Simulation summary

According to DFT-r2SCAN, tetragonal Au4CuSi (#123) has a cell volume per atom of 17.6 A^3/atom.
According to DFT (LDA), monoclinic BiSbV2O8 (#3) (+1.5% biaxial strain in the (100) plane) has a strain-induced change in total energy of 2.053 meV per atom and an average in-plane normal stress (+ tensile, − compressive) of 1.528 GPa.
At the DFT-r2SCAN level, tetragonal Ni3Sn (#139) (-1% biaxial strain in the (110) plane) shows a lowest optical-branch frequency at the BZ center (negative for an imaginary mode) of 164.1 cm^-1.
According to DFT-r2SCAN, RbLiTeBr6 (P312) has a lowest optical-branch frequency at the BZ center (negative for an imaginary mode) of 30.41 cm^-1, an orientationally averaged electronic relative permittivity εr,∞ of 3.416, a static refractive index n(0) averaged over directions of 1.848 and a Δn (ne − no) of -0.188.
At the CAM-B3LYP level, LuAlTa2O8 (Imm2) (on the lattice of ScAlTa2O8) shows a computed smallest valence-to-conduction band gap at the same k-point of 7.659 eV.
According to DFT-HSE06, Ce2N2Se (P-3m1) (remark: without LO-TO splitting) has a highest-frequency Γ mode without LO–TO splitting of 503 cm^-1.
According to HSE12s, tetragonal K2NaOI (#123) has a computed smallest valence-to-conduction band gap at the same k-point of 2.641 eV.
According to DFT-HSE06, hexagonal Sn2PbSi (#187) has a cell volume per atom of 32.3 A^3/atom.
At the PET-OMAD-S (machine-learned potential) level, cubic Sc4PSe3 (#221) (+2% biaxial strain in the (111) plane, other dimensions held) shows a strain-induced change in total energy of 10.12 meV per atom and an average in-plane normal stress (+ tensile, − compressive) of 4.048 GPa.
At the optB88-vdW level, L12 AgCu3 (Pm-3m) shows a Voigt–Reuss–Hill shear modulus of 36.87 GPa, a polycrystalline Young's modulus (Hill) of 99.96 GPa, a C11 of 142.3 GPa, a C12 of 101.8 GPa, a C44 of 55.04 GPa and a Hill-averaged Poisson ratio of 0.355.
At the MACE-MPA-0 (machine-learned potential) level, monoclinic CdTlGaSe2Te2 (#5) shows a lowest optical-branch frequency at the BZ center (negative for an imaginary mode) of 37.80 cm^-1.
According to DFT-r2SCAN, cubic HfPdAgAl (#216) (at 20 GPa) has a lattice parameter a of 6.245 Å, a crystal density of 11.45 g/cm^3, a mean NN distance of 2.704 Å, a smallest first-neighbour distance of hafnium of 2.704 Å, a distance from Hf to its farthest first-shell neighbor of 2.704 Å and a ΔV/V of -9.925 %.
At the DFT-PBEsol level, tetragonal MgCdSn2As4 (#82) shows a lowest optical-branch frequency at the BZ center (negative for an imaginary mode) of 47.07 cm^-1.
At the DFT-HSE06 level, ZnMn2SnO6 (R3) shows an electron band mass of 1.16 m_0.
At the HSE06+D3 level, monoclinic sulfur(IV) oxide (SO2) (#4) shows a distance from O to its farthest first-shell neighbor of 1.423 Å.
According to DFT (LDA), zincblende magnesium sulphide has a computed electronic band gap of 3.07 eV.